Y<sub>3</sub>MgZnGa (No. 8) by BLYP (remark: doubtful: it includes the strain energy of another functional's geometry) → enthalpy of mixing ΔH<sub>mix</sub> from the P-3m1 end members Y<sub>3</sub>Zn<sub>2</sub>Ga and Y<sub>3</sub>Mg<sub>2</sub>Ga -9.896 meV per atom